Calculated properties

Au3V (P4/nmm, no. 129) by r2SCAN → lowest optical-branch frequency at the BZ center (negative for an imaginary mode) 43.54 cm^-1
Ag3SrSi2 (P6/mmm, no. 191) by vdW-DF2 → lowest optical-branch frequency at the BZ center (negative for an imaginary mode) 36.50 cm^-1
WC-type NbN (P-6m2), -3% uniaxial strain along [11-20] by HSEsol → lowest optical-branch frequency at the BZ center (negative for an imaginary mode) 557.7 cm^-1
Cu2SiS3 (Imm2, no. 44), lattice parameters set to Cu2GeS3 values by PET-OMat-S (machine-learned potential) → lowest optical-branch frequency at the BZ center (negative for an imaginary mode) 74.64 cm^-1
NbBiO4 (Cm, no. 8) by PBEsol → lowest optical-branch frequency at the BZ center (negative for an imaginary mode) 95.34 cm^-1, one-third of the trace of the high-frequency dielectric tensor 5.474, n∞ (orientational average) 2.340
SnTi2 (P63/mmc, no. 194) by r2SCAN → lowest optical-branch frequency at the BZ center (negative for an imaginary mode) 78.95 cm^-1
V2MoFe (Fm-3m) by LDA → lowest optical-branch frequency at the BZ center (negative for an imaginary mode) 230.3 cm^-1
AgPtTi2 (P4/mmm, no. 123) by PBEsol → lowest optical-branch frequency at the BZ center (negative for an imaginary mode) 34.78 cm^-1, e-ph resistivity at room temperature (I ∥ ab) 23.21 micro-ohm cm, phonon-limited electrical resistivity ρc at room temperature 20.41 micro-ohm cm, total EPC strength λ 0.608, electron MFP at room temperature 3.260 nm
Ti3CN2 (P-3m1) by PBEsol → lowest optical-branch frequency at the BZ center (negative for an imaginary mode) 183.2 cm^-1, e-ph resistivity at room temperature (I ∥ ab) 15.43 micro-ohm cm, phonon-limited electrical resistivity ρc at room temperature 13.84 micro-ohm cm, total EPC strength λ 0.547, electron MFP at room temperature 5.378 nm
Al3As2Sb (P3m1) by PBEsol+D3 → lowest optical-branch frequency at the BZ center (negative for an imaginary mode) 50.89 cm^-1
MoTiS3Se (P3m1, no. 156) by GFN1-xTB (tight binding) (remark: doubtful: it relaxed to a cell whose proportions differ from the given one's by over 8%) → lowest optical-branch frequency at the BZ center (negative for an imaginary mode) 10.96 cm^-1
AlB4P3As2 (R3m), at 6 GPa by GFN1-xTB (tight binding) → lowest optical-branch frequency at the BZ center (negative for an imaginary mode) 23.50 cm^-1
Pd2Pt2Co (I4mm, no. 107), lattice parameters set to CoPt2Ni2 values by PBEsol → lowest optical-branch frequency at the BZ center (negative for an imaginary mode) 100.9 cm^-1
C40 WSi2, -1% strain applied along the [1-100] axis by r2SCAN → lowest optical-branch frequency at the BZ center (negative for an imaginary mode) 161.4 cm^-1
CrNb5 (Cmmm, no. 65) by PBEsol → lowest optical-branch frequency at the BZ center (negative for an imaginary mode) 125.9 cm^-1
SnLu4C2Sb (P-6m2, no. 187), lattice parameters set to Sc4SnC2Sb values by PET-OMAD-S (machine-learned potential) → lowest optical-branch frequency at the BZ center (negative for an imaginary mode) 49.61 cm^-1
CuAsSe (P-3m1, no. 164) by HSE06 → lowest optical-branch frequency at the BZ center (negative for an imaginary mode) 50.52 cm^-1
InZrHf (I4mm, no. 107) by PBEsol → lowest optical-branch frequency at the BZ center (negative for an imaginary mode) 90.59 cm^-1, e-ph resistivity at room temperature (I ∥ ab) 31.52 micro-ohm cm, phonon-limited electrical resistivity ρc at room temperature 47.87 micro-ohm cm, total EPC strength λ 0.703, electron MFP at room temperature 3.346 nm
MnNbTa (Imma, no. 74) by PET-OMat-S (machine-learned potential) → lowest optical-branch frequency at the BZ center (negative for an imaginary mode) 82.85 cm^-1
PbCsSb (P63mc, no. 186) by PET-MAD-S 1.6+D3(BJ) (machine-learned potential) → lowest optical-branch frequency at the BZ center (negative for an imaginary mode) 29.67 cm^-1, average κL at room temperature 1.253 W/m·K, κ_lat ⊥ c at room temperature 1.231 W/m·K, c-axis lattice thermal conductivity at room temperature 1.297 W/m·K, Tr(κL)/3 at room temperature with zero isotopic mass variance 1.254 W/m·K
AgRu7 (P4/mmm), on the lattice of AgCu7 by GFN1-xTB (tight binding) → lowest optical-branch frequency at the BZ center (negative for an imaginary mode) 61.23 cm^-1
WMoSc2Mg2O8 (C2/m, no. 12), -0.75% strain applied along the [010] axis by HSE06 (remark: not the ground state) → lowest optical-branch frequency at the BZ center (negative for an imaginary mode) -211.8 cm^-1
Mo2Ti2C3 (C2/m, no. 12), ε_biax = +2.25% in the (001) plane by r2SCAN → lowest optical-branch frequency at the BZ center (negative for an imaginary mode) 173.6 cm^-1
NiSe2 (P-3m1, no. 164), ε_biax = -2.4% in the (0001) plane by HSE06+D3(BJ) → lowest optical-branch frequency at the BZ center (negative for an imaginary mode) 154.6 cm^-1